cubic Ba6O8Zr (Fm-3m) / r2SCAN / largest principal value of the r2SCAN BTE lattice thermal conductivity tensor at 300 K 1.80 W/(m·K)
orthorhombic Al5Au3Sc2 (Cmc2_1) / r2SCAN / crystallographic density D_x 7.64 g/cm^3 / E_compound − E_competing phases -4 meV atom⁻¹ / cohesive energy 4.29 eV/atom / total DOS at the Fermi energy 0.28 per eV per atom
cubic OSn (P2_13) / r2SCAN+rVV10 / shear modulus μ 22 GPa / modulus of elasticity 57 GPa
hexagonal BaGa2Rh3 (P6/mmm) / r2SCAN / shear modulus μ 62 GPa / modulus of elasticity 159 GPa